Computed values

| formula | system | method | remark | ¹⁷O NMR quadrupolar coupling parameter C_Q [MHz] |
|---|---|---|---|---|
| low-density amorphous structure of InGaZnO<sub>4</sub> at 5.24 grams per cubic centimetre | O atom (bonded to 1 In, 1 Ga and 1 Zn at 1.81 to 2.06 Å), defect-free, quenched sample 6 | r²SCAN with semicore states | such values missed their lab check; a learned potential made the glass | 4.44 |